[RPBE] ScAlN2 [I41/amd], (101) surface, 7.7 Å film: CBM depth below vacuum = 1.77 eV
[HSE06@PBE] MgO5Zr2(001) [Cmcm], film thickness 15.6 Å: CBM depth below vacuum = 1.26 eV
[TPSS] Mo2C (dimolybdenum carbide) [Pbcn], Mo-site W, 12.5% W doping: near-Fermi-level density of states (DOS, window half-width ≈ 0.4 eV) = 0.532 states/eV per atom
[PET-OMAD-S+D3(BJ) (machine-learned potential)] BiSbSeTe2 [R3m]: average volume per atom = 28.9 Å^3/atom
[HSE06] MoS4W, two-dimensional crystal: VBM depth below vacuum = 6.19 eV
[LDA] GeSiTi2(100) [C2/m], film thickness 6.5 Å: near-Fermi-level density of states (DOS, window half-width ≈ 0.2 eV) = 0.666 states/eV per atom
[PBE+D3(BJ)] Au3Mg2 [P-3m1]: near-Fermi-level density of states (DOS, window half-width ≈ 0.4 eV) = 0.323 states/eV per atom
[MACE-MPA-0 (machine-learned potential)] MgSnN2 [P3m1], neutral Mg vacancy, under -2% of biaxial strain in the (0001) plane, 36-atom cell, from the pure elements: E_f = 6.66 eV